Simulation summary

## (111)-oriented cubic Ti₂C surface
r2SCAN meta-GGA results
surface energy: 2.46 J/m2

## (012)-oriented ZnNaSb₂ surface (Pmmn)
r2SCAN+rVV10 results
surface energy: 0.48 J/m2

## (40-1)-oriented As₂Se₃ surface (C2/m)
r2SCAN+rVV10 results
surface energy: 0.28 J/m2

## (001)-oriented W₃Nb₅ surface (P4/mmm)
r2SCAN meta-GGA results
surface energy: 2.60 J/m2